Computed values

With LDA, we obtain for the (11-20) surface of MgCdSe2 (R-3m) (5.9 Å film) (remark: doubtful: it includes the strain energy of another functional's geometry) an E_surf of 0.88 J m⁻².
Calculations on orthorhombic PtZn₃ (100) (Pmmn, No. 59) (8.7 Å slab) with r2SCAN yield an E_surf of 1.10 J m⁻².
Calculations on trigonal Cs₂KI₃ (11-20) (P-3m1, No. 164) (5.2 Å slab) with PBEsol yield an E_surf of 0.14 J m⁻².
Calculations on monoclinic CrAs₂ (100) (C2/m, No. 12) (11.5 Å slab) with PBEsol (remark: doubtful) yield an E_surf of 1.13 J m⁻².